Simulation summary

Q: What does DFT-r2SCAN give for the (11-20) surface of PbFCl in P63/mmc (6.4 Å film)?
A: The ionisation energy is 6.46 eV.

Task: estimate the HSE06@PBE result for the ordered Ge₀.₅Si₀.₅O₂(001) surface in P4̄2₁m, No. 113 (slab thickness = 5.6 Å).
Answer: ionisation energy 9.45 eV